Ca4Cu (No. 12), (100) face | r²SCAN | surface energy γ: 0.5 J m⁻²
Mg2CdTeSe2 (Cmc21) | G0W0 with spin-orbit coupling | calculated energy gap: 3.3 eV
Y2AsO (Pmmn) | r²SCAN | width of the transparency window above the lowest plasmon: 0.03 eV | energy width of the hyperbolic regime: 0.48 eV | C* value in CIELAB colour space: 5 | L*: 58.4 | red–green coordinate a*: -5 | b* value: -1
Sc2RhAl (No. 123) | r²SCAN | E_f: -0.8 eV/atom